Calculated properties

When C on O's site next to Si on Al's site in alpha-Al2O3 (R-3c) (charge +2, spin 1/2, about C1 symmetry, nucleus: O with 3 Al at 1.88 to 2.00 Å and 1 Si at 1.92 Å, 2.75 Å from the atom with the most spin) is calculated with DD-PBE0 on HSE06 geometries, the ¹⁷O hyperfine coupling (Axx + Ayy + Azz)/3 is -11.0 MHz, the electron–nuclear dipolar coupling constant T for ¹⁷O (A∥ = A_iso + 2T) is -3.40 MHz, the quadrupolar coupling constant χ of oxygen-17 is 3.11 MHz and the Voronoi spin population of the atom is 0.019 electrons.